First-principles data

Ga₃Fe₃Mn₂ (C2/m) / DFT-r2SCAN / shear modulus 39 GPa / Young's modulus 104 GPa